Computed values

Crystal; Space group; Case; Functional; Remark; Result; measured
MgSiO3 post-perovskite; Cmcm; -; DFT (r2SCAN); -; theoretical minimum direct band gap 6.023 eV; MgSiO3 (enstatite, Pbca): band gap 8.8 eV (300 K, normal-incidence specular reflectance)
monoclinic Bi₂Mg₂S₄IBr; No. 8; -; PET-MAD-S 1.6 (machine-learned potential); -; volume 25.1 Å^3/atom; -
orthorhombic HgCaBaF₆; No. 44; -; SevenNet-l3i5 (machine-learned potential); -; K_0 81 GPa; -
monoclinic ScAlN₂; No. 12; -1.5% isotropic strain within the (100) plane; DFT (PBEsol); without LO-TO splitting; top zone-centre optical mode 782 1/cm; -
monoclinic Ti₂MoHfSi₄; No. 6; -; DFT (r2SCAN); -; mean Mo-site bond distance (CN = 7) 2.649 Å; -
tetragonal AlAgTa; No. 129; -; optB86b-vdW; -; volume 17.1 Å^3/atom; -
TiCd2; P6/mmm; -; DFT (r2SCAN); doubtful: the cells may be in different spin or electronic states, so their differences needn't come from the stated change; "unscreened plasma energy averaged over polarisation directions 3.911 eV; in-plane Drude plasma frequency 3.100 eV; Drude plasma energy ħω_p along the c axis 5.163 eV; direction-averaged ρλ 13.17 10⁻¹⁶ Ω m²; ρλ figure of merit for basal-plane transport 16.57 10⁻¹⁶ Ω m²; ρ_0λ along c 9.343 10⁻¹⁶ Ω m²"; -
monoclinic SnGe₇As₈Se₈; No. 3; -; r2SCAN+D3(BJ); -; "highest zone-center phonon frequency of the computed cell 319.4 1/cm; energy of mixing ΔE_mix (reference states: GeAsSe and SnAsSe, both in space group Pnna) 3.654 meV atom⁻¹"; -
TiW2Sb; P42/mmc; -; hybrid DFT (HSE06); -; volume 16.5 Å^3/atom; -
tetragonal Ga₃RuMn₂; No. 123; -; PET-OMat-S (machine-learned potential); doubtful: it relaxed to a cell whose proportions differ from the given one's by over 8%; volume 13.8 Å^3/atom; -
hexagonal TlHf₂N; No. 194; -; DFT (r2SCAN); -; "theoretical density 14.08 g/cm3; mean nearest-neighbour distance 2.460 Å; unit-cell edge length a 3.259 Å; c-axis lattice parameter 14.75 Å; mean Tl-site bond distance (CN = 12) 3.176 Å"; -
full-Heusler SnCo₂Mn; -; -1.5% isotropic strain within the (001) plane; DFT-LDA; -; net magnetic moment μ 1.25 μB per atom; unstrained SnCo2Mn (Fm-3m): saturation moment per atom 1.27 μB
tetragonal Zn₆CdHgSe₈; No. 111; -; PET-OMat-S (machine-learned potential); -; "stiffness matrix element C44 32.28 GPa; Poisson's ratio (Voigt–Reuss–Hill average) 0.302; longitudinal sound velocity v_l (polycrystalline) 3.889 km s⁻¹; transverse elastic wave velocity in the polycrystal 2.072 km s⁻¹; elastic-constant Debye temperature T_D 235.0 K"; -
Sc3PdNi2; P4/mmm; -; MACE-MPA-0 (machine-learned potential); without LO-TO splitting; top zone-centre optical mode 216 1/cm; -
tetragonal In₂AuNb; No. 123; fixed NbCuIn₂ cell; DFT (r2SCAN); -; "N(E) within ~0.2 eV of E_F 0.260 states/eV per atom; mean Fermi velocity ⟨v_F⟩ 5.927 10⁵ m/s; unscreened plasma energy averaged over polarisation directions 4.369 eV; in-plane Drude plasma frequency 4.402 eV; Drude plasma energy ħω_p along the c axis 4.303 eV; direction-averaged ρλ 21.00 10⁻¹⁶ Ω m²"; -
B19 IrW; -; under biaxial strain of +1.5% in the (100) plane, other dimensions fixed; DFT (PBEsol); without LO-TO splitting; top zone-centre optical mode 175 1/cm; -